First-principles data

[r2SCAN+rVV10] clean monoclinic HfO2(-111), reaction Si2H6 → SiH3* + SiH3* (dissociative adsorption), 1.31 nm² cell: post-reaction bond distance R(Si-O) of the newly formed bond = 1.64 Å, post-reaction bond distance R(Si-Hf) of the newly formed bond = 2.82 Å
[optB88-vdW on rev-vdW-DF2 geometries] α-quartz SiO2(0001) surface with a geminal silanol density of 9.7 nm⁻², ordered monolayer of the aminosilane C10H16F9NSi (O-H* + R-SiMe2(NMe2) → O-SiMe2R* + HNMe2, R = 1H,1H,2H,2H-perfluorohexyl), 1.95 molecules per nm², 2 per cell (remark: this kind of calculation missed its lab check; such changes were mostly too negative): surface-dipole contribution to the work function change on coating (vacuum-level step, no band bending) = -0.05 eV